Computed values

r2SCAN+rVV10//rev-vdW-DF2 gives adsorbed AlCl2 → adsorbed AlCl + adsorbed Cl on θ-CuAl2(101) with Al/Cu termination (remark: this method puts whole depositions too far uphill) a reaction energy (each species adsorbed separately) of -0.18 eV.
r2SCAN+rVV10//rev-vdW-DF2 gives the reaction Al(iPr-amd)(CH3)* → Al(iPr-amd)* + CH3* on Al-terminated NiAl(100) (iPr-amd: N,N'-diisopropylacetamidinate) (remark: this method puts whole depositions too far uphill) a reaction energy (each species adsorbed separately) of 0.01 eV.
rev-vdW-DF2//r2SCAN+rVV10 gives the etch step (*Si)SiF3 + F(g) → *Si• + SiF4(g) (F• breaking the last Si-Si back bond; once the site has reacted with 2 F2) on Si0.5Ge0.5(100)-(2×1), with one F on each dimer atom (at a site where one Si atom starts bonded to F at 1.56, F at 1.58, F at 1.59, Si at 2.34 Å, 1.22 nm² cell) (remark: not checked against measurements; one random arrangement of the alloy) a reaction energy (from the separated reactants to the separated products) of -4.45 eV.
optB88-vdW//rev-vdW-DF2 predicts that the reaction CNH2* → NH2* + C* on Sc/Si-terminated ScSi(010) (axes c < a < b) (remark: not checked against measurements) has a reaction energy (each species adsorbed separately) of -0.94 eV.